LiAuHg4In2S8 (space group Pm, monoclinic) was studied in PBEsol+D3(BJ) (remark: doubtful: it includes the strain energy of another functional's geometry), where its energy of mixing from LiHg2InS4 and AuHg2InS4 in the Pmn21 structure equals -0.319 meV/atom.